MACE-MPA-0+D3(BJ) (machine-learned potential) run on Br2CaO4 (Ccce, no. 68), constrained to the SrO4Br2 lattice finished: lowest optical-branch frequency at the BZ center (negative for an imaginary mode) = 71.99 cm-1
PET-OMat-S (machine-learned potential) run on copper(II) sulphide (P63mc, no. 186) finished: lowest optical-branch frequency at the BZ center (negative for an imaginary mode) = 22.33 cm-1
PET-OMat-S (machine-learned potential) run on Al2As2Cs2S (C2/m, no. 12), under an applied pressure of 2 GPa (remark: without LO-TO splitting) finished: maximum zone-center phonon frequency (no LO-TO splitting) = 418 cm-1
DFT-PBEsol run on chalcopyrite copper thiogallate, (001) in-plane biaxial strain of +1.5% finished: lowest optical-branch frequency at the BZ center (negative for an imaginary mode) = 82.32 cm-1